Calculated properties

We ran PBE+D3(BJ) on the (001) surface of monteponite (CdO) (d_slab = 11.8 Å) and found that its density of states within about 0.2 eV of the Fermi energy is 0.051 states/eV per atom.
When the (001) surface of Co₂GeSi (space group P2₁) (d_slab = 4.5 Å) is calculated with DFT (r2SCAN), the average nearest-neighbor distance is 2.274 Å, the height difference between the highest and lowest nuclei in the film is 3.691 Å and the smallest interatomic separation is 2.203 Å.
When Nb_Ti (site 2 of 3) in TiSiC₂ (space group P3m1) (sublattice concentration 1/9) is calculated with DFT-PBEsol, the substitution energy E_sub is 0.64 eV.
We ran DFT-PBEsol on Zr (space group Cmcm) and found that its calculated band gap Eg is 0.00 eV. Experimentally, Zr (hexagonal, P63/mmc) has a band gap of 0 eV (a metal, no gap).
When the (110) surface of zirconium titanium nitride ZrTiN₂ (space group P4/mmm) (d_slab = 11.1 Å) is calculated with DFT-PBEsol, the calculated band gap Eg is 0.00 eV.
We ran r²SCAN+rVV10 on a sheet of SnPtSe4 (space group C2/m) (2 layers) and found that its calculated band gap Eg is 0.78 eV.
When the (001) surface of HfTi2N3 (space group Immm) (4.6 Å film) is calculated with DFT-PBE, the density of states within about 0.2 eV of the Fermi energy is 0.558 states/eV per atom.
We ran DFT-PBE on Zn₃Hg₃S₄Se₂ (space group P1) (remark: doubtful: the gap is so narrow that the bands may be inverted) and found that its harmonic average of the effective mass of holes over crystal directions is 0.120 m_0.
When a neutral Hg-on-Cd antisite in CdHgSeTe (space group P3m1) (36-atom cell, from the pure elements) is calculated with DFT (r2SCAN) (remark: doubtful: it includes the strain energy of another functional's geometry), the formation enthalpy is 0.83 eV.
We ran DFT-PBEsol on a neutral Sn vacancy (site 3 of 6) in Sn3Si2 (space group Cm) (30-atom cell) and found that its calculated energy gap between occupied and unoccupied states is 0.000 eV.
We ran DFT-PBE on Zr2GeSiO8 (space group I-4) (remark: doubtful) and found that its formation energy per atom is -2.80 eV/atom.
When the (100) surface of Ti₂BC (space group P2₁/m) (d_slab = 4.4 Å) is calculated with DFT-PBE, the density of states within about 0.2 eV of the Fermi energy is 0.520 states/eV per atom.
When Sb substituting for Te (next to 3 Mo) in MoVTe4 (space group P-6m2) (25% Sb) is calculated with LDA (VWN), the density of states within about 0.4 eV of the Fermi energy is 0.783 states/eV per atom, the spin polarisation near the Fermi level is -6.95 %, the net spin magnetization integrated over the cell is 0.559 μB and the largest local magnetic moment (spin contribution) is 0.606 μB.
When the thorium sulfide ThS₃ (space group P2₁/m) is calculated with MACE-MPA-0+D3(BJ) (machine-learned potential), the bulk modulus B0 is 45 GPa.
When MoIr (space group R-3m) is calculated with DFT-PBEsol, the density of states within about 0.4 eV of the Fermi energy is 0.816 states/eV per atom.
We ran DFT (r2SCAN) on the (001) surface of HfTa2Ge6 (space group C222) (6.8 Å film) and found that its specific surface energy is 1.99 J/m².